{"compound": "α-quartz SiO2(0001) with 9.7 geminal silanols per nm²", "system": "etch step (*O)2SiF2 + ClF3(g) → (*O)SiF3 + *OClF2 (ClF3 breaking the Si-O back bond), 1.44 nm² cell", "method": "transition-state theory on HSE06-D3(BJ)//r2SCAN+rVV10 with a CCSD(T) cluster correction", "remark": "r2SCAN+rVV10 missed its lab check on barriers; a lower path may exist", "log10 of the forward rate per vacant site (s⁻¹) from the gas at a reactant partial pressure of 1 Torr and 25 °C": -19.0, "log10 of the forward rate per vacant site (s⁻¹) from the gas at a reactant partial pressure of 1 Torr and 250 °C": -10.8, "log10 of the forward rate per vacant site (s⁻¹) from the gas at a reactant partial pressure of 1 Torr and 600 °C": -6.2, "log₁₀[k(25 °C)/s⁻¹] for reaction from the adsorbed complex": -15.2, "log₁₀[k(250 °C)/s⁻¹] for reaction from the adsorbed complex": -3.9, "log₁₀[k(600 °C)/s⁻¹] for reaction from the adsorbed complex": 2.2}